DFT results

ordered RuGa0.5Al0.5 (space group No. 123) by r2SCAN => 450 nm reflectance 40 %, 550 nm reflectance 24 %, 633 nm reflectance 45 %, 650 nm reflectance 55 %
TiIn2MnO6 (space group No. 146) by r2SCAN+U shifted to the HSE06 gap => static refractive index n(0) 2.14, high-frequency dielectric constant ε∞ 4.59, refractive index at 589 nm 2.23, birefringence in the long-wavelength limit 0.069, Δn at 589 nm 0.079, photon energy at which the direct absorption coefficient reaches 1 μm⁻¹ 2.96 eV
CaYPd5Si2 (space group P4/mmm) by r2SCAN => Si-site Vzz 1.00 ×10²¹ V/m², asymmetry parameter of the electric field gradient at Si 0.00
scheelite-type NH4ReO4 (space group No. 88) by r2SCAN+rVV10 => energy above the convex hull 0.0 meV/atom, cohesion energy 4.54 eV atom⁻¹, calculated density 4.12 g/cm^3, ΔEf with SOC -1.178 eV atom⁻¹ [observed: density = 3.97 g/cm³ (298 K), formation enthalpy = -945.6 kJ/mol (298 K)]